Computed values

| Compound | Space group | Case | Functional | Remark | Result |
|---|---|---|---|---|---|
| CrNbO4 | I-4m2 | +3% biaxial strain in the (001) plane | PET-OMat-S (machine-learned potential) | - | energy relative to the unstrained cell 22.99 meV/atom; mean in-plane stress, positive in tension 9.543 GPa |
| CoNiCu | P3m1 | - | EAM (force field) | without LO-TO splitting | highest zone-center phonon 271 cm-1 |